Task: estimate the r2SCAN+D3(BJ)-ATM result for an atomically thin sheet of In₂Sb₄Se₄Te₅ [Cm, no. 8] (2L).
Answer: cleavage energy 0.26 J m-2